CsRb<sub>2</sub>YBr<sub>6</sub> [C2/c]
functional: r²SCAN+rVV10
formation energy from the elements: -2.10 eV/atom

YOsSi [P4/nmm]
functional: PBE
magnetization M: 0.00 Bohr magnetons per atom

Mo<sub>5</sub>GeB<sub>2</sub>H [I4/mcm]
functional: r2SCAN
shear modulus μ: 113 GPa
E: 296 GPa

YAuCl6 [C2]
functional: r²SCAN+rVV10
computed offset of the lowest direct gap above the band gap E<sub>g</sub> in a free-standing single layer: 0.00 eV
depth of the highest occupied state below the vacuum level in an isolated layer: 8.00 eV
work function difference ΔΦ between the two faces of a free-standing layer: 0.00 eV
computed bandgap difference ΔE<sub>g</sub> (isolated layer minus bulk crystal): 0.16 eV
areal magnetization of an isolated monolayer: 0 μB per nm²

Cu<sub>2</sub>FeGaS<sub>4</sub> [C2]
functional: r²SCAN+rVV10
max. atomic moment: 3.35 μB
magnetization: 0.00 T
min(E<sub>non</sub>-FM) − E<sub>FM</sub>: -344 meV per magnetic atom

Cs4CuO4 [P-43m]
functional: r2SCAN
volume: 25.9 Å³/atom

CrAsO4 [I41md]
functional: r²SCAN+rVV10
formation energy from the elements: -1.84 eV/atom
observed: CrAsO4 (phase not stated): formation enthalpy -1062.1 kJ/mol, or -1.8347 eV/atom (298.15 K)

MnCu [P4/mmm], double counting: fixed, kelvin: 600
functional: PBEsol+DMFT at 600 K with a fixed double counting
relative DMFT spectral weight of the magnetic ions at the poorer gap edge (taken as 0 for no gap or a gap set by a wide band): 0.0 %
DMFT average long-lived local moment per Mn atom: 3.7 μB

Be(BF<sub>4</sub>)<sub>2</sub> [C2]
functional: QSGW with the vertex
QP energy gap at the vertex-corrected QSGW level: 15.95 eV
lowest direct QP bandgap (QSGW incl. vertex correction): 15.98 eV

VOCl<sub>2</sub> [Imm2]
functional: r²SCAN+U+rVV10
computed E<sub>g</sub> (direct): 1.99 eV

Ba2Lu2O5 [Pmma]
functional: HSE06
computed band gap E<sub>g</sub>: 3.53 eV

SrBi<sub>2</sub>O<sub>4</sub> [P4/mmm]
functional: r²SCAN+rVV10
computed band gap E<sub>g</sub>: 0.35 eV